Q: What does one-shot HSE06 on r2SCAN+rVV10 orbitals and geometries give for a free-standing (110) film of 6 cation layers cut from tetragonal (P42/nmc) ZrO2 (indexed on a 3.6 × 3.6 × 5.2 Å cell, at +1.5% biaxial strain, bare, held to its symmetry) (remark: not checked against measurements; keeps its phase only while its symmetry is held; the k-mesh can miss a band edge)?
A: The ionisation potential averaged over the two faces is 7.97 eV, the mean of the top- and bottom-surface EAs is 3.32 eV and the calculated E_gap (counting any surface states) is 4.65 eV.

Task: estimate the r²SCAN result for an In atom (bonded to 5 O; 3.47 Å from the defect) (the lower in coupling of 2 such) at interstitial H (charge -1; as a hydroxyl; nearest metals Zn at 2.5 Å, In at 2.6 Å, In at 2.6 Å, In at 3.0 Å and In at 3.3 Å) in amorphous In-Ga-Zn oxide (In:Ga:Zn = 10:1:1) (remark: such values missed their lab check, which had only other elements; a learned potential made the glass; it may ionize in a larger cell; metals trap two of the electrons, and in HSE06 such forms are almost never as stable as charge +1; the sign means little, as η is near 1).
Answer: QCC C_Q for In-115 -241 MHz and EFG asymmetry parameter η 0.93